Simulation summary

One impact of a neutral 5 eV H atom on a-Si₃N₄ with F and NH after structural rearrangement (normal incidence, aimed 0.1 Å from the highest Si atom, on a line passing 0.69 Å from an F 0.6 Å above the top and 0.10 Å from an Si 0.8 Å below the top, slab at 0 K) was studied in r2SCAN molecular dynamics (remark: not checked against measurements; the total energy wasn't well conserved; one trajectory, not a mean; a learned potential made the glass), where its kinetic energy of the reflected H equals 3.37 eV and its share of its energy that the reflected H keeps equals 67.4 %.